DFT results

Within r²SCAN, LuBi2O4Br in P4/mmm is found to have a hole Fröhlich parameter α_h of 2.78, a binding energy E_pol of a hole polaron of 128 meV and a m* (hole polaron) of 2.0 m_e.
Within r2SCAN + SOC, lead cyanamide (PbCN2) in #62 is found to have an intrinsic electron or hole concentration at 900 K of 2.4e+15 cm^-3.
Within r2SCAN+rVV10, Li2HgGa2I6 in P-1 is found to have an absolute value of the nuclear quadrupole coupling constant of mercury of 763 MHz and a maximum mercury nuclear quadrupole resonance (NQR) frequency of 382 MHz.
Recoil-free γ-ray resonance absorption by gold-197 in Sr2AuZn2 in #38 was studied in r²SCAN, where its Au Mössbauer ΔE_Q equals 2.96 mm/s, its V_zz(Au) equals 26.5 ×10²¹ V/m² and its η_Q(Au) equals 0.57.
Ni3Cu in #187 was studied in r2SCAN + SOC, where its magnetocrystalline anisotropy energy per unit volume equals 0.16 MJ/m³ and its magnetocrystalline anisotropy energy equals 0.014 meV per magnetic atom.
Tl2CrCl3F in #65 was studied in r2SCAN+U+rVV10, where its theoretical lowest direct bandgap equals 1.43 eV and its theoretical fundamental gap including spin–orbit effects equals 1.02 eV.
the GaN(000-1)–CuTe interface was studied in r2SCAN with HSE06 band edges (remark: this method failed its lab check), where its electron barrier height equals 2.08 eV and its hole barrier height equals 1.08 eV.
V2FeNi9 in P4/mmm was studied in r2SCAN + SOC, where its orbital magnetic moment of iron with spins along c equals 0.056 Bohr magnetons and its orbital contribution to the Fe magnetic moment with spins oriented along the a axis equals 0.054 Bohr magnetons.
Within r²SCAN, Cu2HgSnSe2S2 in #42 is found to have an rms displacement of S along the a axis at 298 K of 0.108 Å, an rms vibrational amplitude of S in the b direction at 298 K of 0.108 Å and a r.m.s. amplitude of thermal vibration of S along the c-axis at T = 298 K of 0.109 Å.
Within r²SCAN, CaMgAuIn in #36 is found to have a V_zz(Au) of 21.3 ×10²¹ V/m², a η_Q(Au) of 0.02, an absolute value of the nuclear quadrupole coupling constant of gold of 281 MHz and a maximum gold nuclear quadrupole resonance (NQR) frequency of 141 MHz.
CaZnV2O6 in #2 was studied in r²SCAN, where its Curie point equals 58 K, its magnetic transition temperature from mean-field theory (MFT) equals 177 K, its Curie–Weiss temperature equals 177 K, its energy width of the spin-wave spectrum equals 175 meV, its spin wave stiffness parameter D_sw equals 64 meV Å² and its exchange constant A equals 0.38 pJ/m.
tantalum(IV) sulfide (TaS2) in #166 was studied in r2SCAN+rVV10, where its visible light transmittance of a 10 nm film equals 52 %.
Mn5Ru in Cmmm was studied in r2SCAN + SOC, where its magnetocrystalline anisotropy energy per unit volume equals 0.017 MJ/m³ and its magnetocrystalline anisotropy energy equals 0.0018 meV per magnetic atom.
Within HSE06, Te on Si's site in diamond cubic Si in Fd-3m (remark: further charges may be stable) is found to have a double donor level (+1/+2) above E_v of 0.67 eV, a double donor level (+1/+2) below E_c of 0.48 eV, a donor level (0/+1) above E_v of 0.99 eV and a donor ionization energy (0/+1) of 0.16 eV. In experiments on Si (Fd-3m), the defect level above the valence band is 0.73 eV (for Te, double donor, Te+/Te2+ (A-center), optical threshold, approximate, photo-ESR), the defect level below the conduction band is 0.4112 eV (for Te, double donor, ++/+, substitutional) and the defect level below the conduction band is 202 meV, or 0.202 eV (for Te, donor, thermal ionisation energy).
The Vac_Cd defect in Cd5OS4 in #119 (at (0, 0, 0.22), Wyckoff 4e, for the growth condition that minimizes the defect's E_f) was studied in r2SCAN with HSE06 band edges (remark: further charges may be stable), where its ΔE_f(q = -1) with the Fermi energy at the VBM equals 4.21 eV.
P-type conduction in La3Si3Cl2 in #12 was studied in HSE06 + SOC, where its Seebeck coefficient S at T = 600 K and doping concentration 1e+18 cm⁻³ equals -10 μV K⁻¹, its Seebeck coefficient S at T = 600 K and doping concentration 1e+19 cm⁻³ equals -10 μV K⁻¹, its Seebeck coefficient S at T = 600 K and doping concentration 1e+20 cm⁻³ equals -10 μV K⁻¹ and its Seebeck coefficient S at T = 600 K and doping concentration 1e+21 cm⁻³ equals -19 μV K⁻¹.
Gd(SO4)(OH) in #14 (at T = 300 K) was studied in r²SCAN, where its heat-capacity-weighted anharmonic linewidth-to-frequency ratio in percent equals 2.2.
HgC3NH4Cl2 in P-1 was studied in r2SCAN+rVV10, where its V_zz(Hg) equals -42.3 ×10²¹ V/m² and its η_Q(Hg) equals 0.44.
Within r²SCAN, Hf4AuIn in #123 is found to have a V_zz(Au) of -21.2 ×10²¹ V/m², a η_Q(Au) of 0.00, an absolute value of the nuclear quadrupole coupling constant of gold of 281 MHz and a maximum gold nuclear quadrupole resonance (NQR) frequency of 140 MHz.
VCrB4 in #191 was studied in r²SCAN, where its Néel temperature equals 378 K.
The Ba_Ca defect in double perovskite Ba2CaTeO6 (in the growth limit that most favours this defect) was studied in r2SCAN with HSE06 band edges (remark: further charges may be stable), where its ΔE_f(q = +1) with the Fermi energy at the VBM equals 0.50 eV and its ΔE_f(q = 0) with the Fermi energy at the VBM equals 1.20 eV.
Within r2SCAN+rVV10 and r2SCAN, ZnGa2Te3Se in P1 is found to have a m* (hole polaron) of 0.41 m_e.
Within HSE06 + SOC, Sr5Bi2OS in #123 is found to have an undoped electrical conductivity over relaxation time at 600 K of 0.00055 ×10¹⁸ per Ω m s and an undoped electrical conductivity over relaxation time at 900 K of 0.018 ×10¹⁸ per Ω m s.
Within r2SCAN + SOC, electrons in SnSb2Te4 in R-3m (remark: The undoped crystal's own electrons and holes change the coefficient by 10 μV/K or more up to 10¹⁸ per cm³ at 300 K, up to 10¹⁹ at 600 K and up to 10²⁰ at 900 K, and the second set's often at heavier doping and lower temperature too. Those values, of which some even have their sign reversed, hang on the gap, and on giving electrons and holes the same relaxation time. r2SCAN usually makes a gap too narrow. HSE06 gives these bands a gap of 0.12 eV) is found to have a largest ratio of power factor to scattering time at 300 K of 32 ×10¹⁰ W/(m K² s), a largest ratio of power factor to scattering time at 600 K of 88 ×10¹⁰ W/(m K² s) and a largest ratio of power factor to scattering time at 900 K of 130 ×10¹⁰ W/(m K² s).